Calculated properties

Al2O3 [R-3c], (01-12) cleavage through a layer of substitutional Si on Al sites, corundum-type structure, 2.05 Si per nm² or 1 per 2 primitive cells of the plane, neutral cell, cut between atomic planes 1.35 Å apart, with O outermost on both sides, with Si on the relaxed surface after cleaving by r2SCAN meta-GGA (remark: may depend on the slab's thickness; may be a surface state) => E_vac − E_HOMO for the surface with Si 4.46 eV
ZnS [P63mc], (10-10) surface, wurtzite structure, 19.8 Å slab, relaxed in the 1×1 cell, cut between atomic planes 2.20 Å apart, with Zn and S outermost on both sides by r2SCAN meta-GGA (remark: may be a surface state) => E_vac − E_HOMO 6.24 eV
AlN [F-43m], (110) surface, 18.5 Å thick slab, relaxed (1×1) surface cell, cleaved between planes 1.54 Å apart, both surfaces terminated by Al and N by r2SCAN meta-GGA (remark: may be a surface state) => E_vac − E_HOMO 5.83 eV